mullite-type Bi$_{2}$Fe$_{4}$O$_{9}$, Bi 4f7/2 core level
functional: HSE06
core-level-to-VBM binding energy difference: 155.32 eV

InAl3P4 (P-43m), electrons
functional: HSE06 + spin-orbit coupling
Seebeck coefficient S at T = 600 K and doping concentration 1e+18 cm⁻³: -588 μV K⁻¹
Seebeck coefficient S at T = 600 K and doping concentration 1e+19 cm⁻³: -390 μV K⁻¹
Seebeck coefficient S at T = 600 K and doping concentration 1e+20 cm⁻³: -201 μV K⁻¹
Seebeck coefficient S at T = 600 K and doping concentration 1e+21 cm⁻³: -71 μV K⁻¹